Computed values

Ni3Cd2Sn2 (C2/m, monoclinic) by GGA-PBE → length of lattice vector a 12.24 Å, b-axis length 4.226 Å, c lattice constant 5.120 Å, conventional-cell β 106.4 deg
MnFe2Ni3 (P2/m, monoclinic) by PET-OMat-S (machine-learned potential) (remark: without LO-TO splitting) → highest optical phonon frequency at Γ 277 cm^-1
Sr3Ca2O5 (C2/m) by rigid-ion Morse (force field) → Hill-averaged shear modulus G_H 49.10 GPa, E_Hill 124.5 GPa, ν_VRH 0.268, polycrystalline P-wave velocity 5.856 km/s, aggregate shear-wave velocity V_S 3.298 km/s, Debye temperature from elastic constants 437.6 K
Zn4TeSSe2 (Pm) by GGA-PBEsol → electron band mass 0.11 m_0
Zr4Co4BiSb3 (P-43m, cubic) by GGA-PBE → polycrystalline P-wave velocity 5.212 km/s, aggregate shear-wave velocity V_S 2.956 km/s, Debye temperature from elastic constants 365.6 K
ZrSSe (C2/m, monoclinic), Br replacing S (Br(S)), 1/12 substitution by LDA (remark: doubtful: it includes the strain energy of another functional's geometry) → substitution energy -0.23 eV
MnFeNi2 (Pmmm, orthorhombic), (110) face, 4.2 Å thick film by GGA-PBE → nearest-neighbor distance averaged over all atoms 2.386 Å, vertical distance between the film's topmost and bottommost nuclei 2.472 Å, shortest interatomic distance d_min 2.349 Å
TaMoS2Se2 (P-6m2, hexagonal), In replacing Mo (In(Mo)), 1/4 substitution by SevenNet-l3i5 (machine-learned potential) (remark: doubtful: it includes the strain energy of another functional's geometry) → substitution energy 2.85 eV
LaAlGe (I4_1md, tetragonal), (110) face, 6.2 Å thick film by GGA-PBEsol → density of states within about 0.2 eV of the Fermi energy 0.409 states/eV per atom
MgLa6In (P1) by PW91 → atomic volume 33.9 Å^3/atom
ordered Na1.5Li1.5Sb (P3m1, trigonal), (11-20) face, 10.1 Å thick film by PBE+D3 → E_vac − E_VBM 3.36 eV
HfNiSi4 (C2/m, monoclinic) by GGA-PBE → computed bandgap 0.00 eV
TaMoCo3Ni3 (Amm2, orthorhombic) by r²SCAN → density of states within about 0.4 eV of the Fermi energy 0.752 states/eV per atom
VInB2O6 (R-3, rhombohedral) by SevenNet-0 (machine-learned potential) → frequency of the highest optical mode at Γ in the computed cell 1089 cm^-1, ΔH_mix relative to InBO3 (R-3c) and VBO3 (R-3c) 2.435 meV/atom
TlNaF2 (R-3m), (11-20) surface, 3.5 Å film by HSE06@PBE → computed minimum vertical band gap 5.258 eV
ordered Sn0.5Si0.5O2 (Cmmm, orthorhombic) by GGA-PBE → length of lattice vector a 6.328 Å, b-axis length 6.506 Å, c lattice constant 2.979 Å
ordered Hf0.5Zr0.5Se2 (C2/m, monoclinic) by GGA-PBEsol (remark: doubtful) → electron band mass 0.42 m_0
InSb3Se3Te3, neutral Te on the Se site (Te(Se)) (site 2 of 3) in a sheet, 20-atom supercell by HSE06@PBE → EA 4.47 eV
Zn5S4Te (I-4m2), (100) surface, 7.7 Å film by LDA → EA 3.80 eV
MgCdZnO3 (P3m1, trigonal), (11-20) face, 9.4 Å thick film by HSE06@PBE → EA 4.18 eV
Al2In2BP5 (Cm, monoclinic) by PET-OMat-S (machine-learned potential) → atomic volume 20.6 Å^3/atom
B1 BaSe, (110) face, 9.3 Å thick film by GGA-PBEsol → E_vac − E_VBM 3.97 eV; vs experiment: BaSe (cubic, Fm-3m): ionisation energy = 4.7 eV (298 K, photoelectric threshold)
Cd2HgS2Te (P3m1, trigonal), (11-20) face, 6.4 Å thick film by HSE03 → computed bandgap 1.95 eV
NaHFCl (R3m, rhombohedral), (11-20) face, 8.1 Å thick film by PW91 → E_vac − E_VBM 7.11 eV